Computed values

1. alpha-quartz SiO2, interstitial Ag atom, charge +2, spin 1/2, about C2 symmetry, nucleus: O with 2 Si at 1.63 to 1.66 Å and 1 Ag at 2.50 Å, 2.5 Å from the atom with the most spin, mean of 2 alike: HSE06 ¹⁷O HFC principal value Aii (lowest in magnitude) -10.0 MHz, principal component of A(¹⁷O) with the second-largest magnitude -10.1 MHz, oxygen-17 hyperfine interaction tensor eigenvalue farthest from zero -24.1 MHz, A_iso^core(¹⁷O) 3.42 MHz